Simulation summary

transition-state theory on optB88-vdW//r2SCAN+rVV10 predicts that 1-hexene adsorbed on a-SiO$_{2}$ with an OH site density of 4.1 sites/nm² (slab cell with a surface area of 1.45 nm²) (remark: not checked against measurements; one patch of a glass that a learned potential made; the slab has a lower form) has a Arrhenius activation energy of molecular desorption (250 °C) of 0.86 eV, a log10 of the rate constant of molecular desorption in s⁻¹ (150 °C) of 7.1, a log10 of the rate constant of molecular desorption in s⁻¹ (250 °C) of 9.0, a log10 of the rate constant of molecular desorption in s⁻¹ (350 °C) of 10.4 and a log10 of the rate constant of molecular desorption in s⁻¹ (450 °C) of 11.3.
transition-state theory on ωB97M-V//r2SCAN+rVV10 gives MoO2Cl2 adsorbed on a full inhibitor layer of methanesulfonic acid (bound by MeSO3H + NH2* → CH3SO3* + NH3; 3.4 per nm²) on amorphous Si$_{3}$N$_{4}$ film surface with NH$_{2}$ and NH site densities of 4.3 and 4.3 nm⁻², respectively (slab cell with a surface area of 1.16 nm²) (remark: not checked against measurements; one patch of a glass that a learned potential made; the slab has a lower form; with estimated vibrations) a Arrhenius activation energy of molecular desorption (400 °C) of 0.87 eV, a log10 of the rate constant of molecular desorption in s⁻¹ (250 °C) of 9.4, a log10 of the rate constant of molecular desorption in s⁻¹ (400 °C) of 11.3 and a log10 of the rate constant of molecular desorption in s⁻¹ (550 °C) of 12.5.